DFT results

GaPt2Mg (P4/mmm) was studied in PET-OMat-S (machine-learned potential), where its mean atomic volume equals 15 Å^3/atom.

Within r2SCAN+SOC, YPd2Al (P63/mmc) (at 12 GPa) is found to have a mean atomic volume of 17 Å^3/atom.